With r2SCAN+rVV10 with HSE06 band edges, we obtain for a hexagonal Ti₂AlC(0001) contact to rock-salt NaI(100), coincidence cell 2 (remark: this method failed a lab check: a barrier's change between two metals on one substrate) a φBn of 0.0762 eV and a φBp of 4.39 eV.
With r2SCAN+rVV10, we obtain for bcc Li(110) on a tetragonal Zr₂Ni(211) substrate a work of separation W_sep of 1.80 J m⁻², a minimum distance across the interface d_min of 2.45 Å and a work function difference (Li minus Zr₂Ni) of -0.739 eV.
With r2SCAN+rVV10 with HSE06 band edges, we obtain for Pnma LaRhO3(001) on Fd-3m Si(100), fit 2 a valence band offset Ev(LaRhO₃) − Ev(Si) of -0.908 eV and a conduction band offset Ec(LaRhO₃) − Ec(Si) of 0.122 eV.
With r2SCAN+rVV10, we obtain for cubic LaRu₂(111) on a fcc Cu(111) substrate, coincidence cell 3 a work of separation W_sep of 2.41 J m⁻², a minimum distance across the interface d_min of 2.53 Å and a work function difference (LaRu₂ minus Cu) of -2.16 eV.